Simulation summary

DD-PBE0 on HSE06 geometries gives Mn on Mg's site in MgO [Fm-3m] (charge +1, spin 2, about D4h symmetry, nucleus: Mg with 6 O at 2.07 to 2.11 Å, 4.24 Å from the atom with the most spin, mean of 2 alike) (remark: the isotropic part lacks core polarization) an isotropic ²⁵Mg hyperfine coupling a of -0.51 MHz and an axial ²⁵Mg hyperfine coupling b (A∥ = a + 2b) of -0.11 MHz.